r2SCAN+U run on CdNi₂TeO₆ in R3 finished: largest local moment = 1.69 Bohr magnetons, μ_0M_s = 0.00 T, energy by which FM order is favored over the best competing order = -29 meV per magnetic atom
r2SCAN+rVV10 run on Ho₆OsO₁₂ in R3̄ (remark: 4f moments left out; the magnetic order is undecided) finished: largest local moment = 0.91 Bohr magnetons, μ_0M_s = 0.09 T, energy by which FM order is favored over the best competing order = -1 meV per magnetic atom
r2SCAN+U run on VMo₂O₆ in P4₂/mnm finished: largest local moment = 1.14 Bohr magnetons, μ_0M_s = 0.59 T, magnitude of the spin polarization at the Fermi level = 100 %, energy by which FM order is favored over the best competing order = 17 meV per magnetic atom
r²SCAN run on Fe₃₁Cu in Fm3̄m finished: largest local moment = 2.84 Bohr magnetons, μ_0M_s = 2.55 T, magnitude of the spin polarization at the Fermi level = 71 %, energy by which FM order is favored over the best competing order = 33 meV per magnetic atom